crystal, symmetry, theory, result
Mn6Rh5Pt, Immm, r2SCAN, states at the Fermi level 0.52 per eV per atom
Cs2PbGeBr6, Fm-3m, HSE06, theoretical least direct gap 1.49 eV; theoretical band gap with spin-orbit coupling 0.69 eV; theoretical least direct gap with spin-orbit coupling 0.69 eV
CeCuSn, P6_3/mmc, r2SCAN, density 7.30 g/cm³
Zr2Co3Al, P6_3/mmc, r2SCAN, nearest neighbours (Co–Al) 2.46 Å; nearest neighbours (Zr–Co) 2.81 Å
K2BaBe2F8, R-3m, HSE06, theoretical band gap 9.7 eV
RbLuNiO3, Cmcm, r2SCAN+U, "electrons per atom (filled shells, Ni 3d) 8.2; band centre from the valence band top (filled shells, Ni 3d) -3.62 eV; electrons per atom (filled shells, O 2p) 5.1; band centre from the valence band top (filled shells, O 2p) -2.44 eV"
Y12Cu5Bi, Immm, r2SCAN, mean Bader basin volume (Y) 22.7 Å³; mean Bader basin volume (Cu) 30.2 Å³; mean Bader basin volume (Bi) 49.1 Å³
Ra2Ag5AmS6, C2/m, r2SCAN, mean Bader charge (Ag) 0.33 e; mean Bader charge (Ra) 1.52 e; mean Bader charge (Am) 1.75 e; mean Bader charge (S) -1.08 e
AuGeSb, C2, r2SCAN+rVV10, sunlight absorbed by an opaque piece 46 %; daylight through a 10 nm film 12 %; width of hyperbolic range 0.00 eV; mean interband ε2 from 800 to 2500 nm 15
Ba4Au3, R-3m, r2SCAN, nearest neighbours (Ba–Au) 3.39 Å
tr6-CaGe2, -, r2SCAN, volume 23 Å³ per atom
Rb3VCl6, C2/c, r2SCAN+U+rVV10 shifted to the HSE06 gap, refractive index at 589 nm (along b) 1.71; refractive index at 589 nm (at 37° from c) 1.72; refractive index at 589 nm (at 47° from a) 1.73
NaGeVSe3, P2_1/m, r2SCAN+rVV10, other spins edge below the valence band top 0.08 eV; other spins edge above the conduction band bottom 0.76 eV
Sr2SeS, R-3m, HSE06, theoretical least direct gap 3.74 eV; theoretical band gap with spin-orbit coupling 3.05 eV; theoretical least direct gap with spin-orbit coupling 3.66 eV
ScPdCu, Cmcm, r2SCAN, states at the Fermi level 0.64 per eV per atom
TaRu7, P-6m2, r2SCAN, field gradient Vzz (Ta) -6.49 ×10²¹ V/m²; field gradient's asymmetry (Ta) 0.00; quadrupole coupling size (Ta) 497 MHz; highest NQR line (Ta) 107 MHz
MgCo6Ge6, Immm, r2SCAN, absorption of a small sphere in water (400 to 700 nm) 13 μm²/μm³; absorption of a small sphere in water (700 to 1350 nm) 4.7 μm²/μm³
CaRh3C, Pm-3m, r2SCAN, plasma frequency 4.15 eV; rms Fermi velocity 3.56 ×10⁵ m/s; resistivity times mean free path 11.6 ×10⁻¹⁶ Ω m²; spin polarisation of current -17 %
C10H8N6, P2_1, r2SCAN+rVV10, elastic constant (C11) 21.3 GPa; elastic constant (C12) 8.3 GPa; elastic constant (C13) 6.9 GPa; elastic constant (C22) 32.1 GPa; elastic constant (C23) 17.3 GPa; elastic constant (C33) 33.1 GPa
Y2Ni7Al12, P-6, r2SCAN, unscreened plasma energy of free electrons 3.31 eV; least unscreened plasma energy over polarisations 2.08 eV; lowest plasmon 16.39 eV; sunlight absorbed by an opaque piece 42 %; daylight through a 10 nm film 25 %; width of hyperbolic range 0.00 eV
Sc3PtZn3Si2, P-62m, r2SCAN, absorption of a small sphere in water (400 to 700 nm) 13 μm²/μm³; absorption of a small sphere in water (700 to 1350 nm) 5.6 μm²/μm³
Cs2ZnO2, P2_1/c, r2SCAN+SOC, valence spin splitting 0.00 meV; valence spin splitting coefficient α 0.00 eV Å; conduction spin splitting 0.00 meV; conduction spin splitting coefficient α 0.00 eV Å
Li2PbThS4, P2/m, r2SCAN, electron mass (at 2° from [101]) 0.73 m_e; electron mass (along b) 0.85 m_e; electron mass (at 3° from [10−1]) 6.5 m_e
Tl2Pt(IO3)6, R-3, r2SCAN, volume 16 Å³ per atom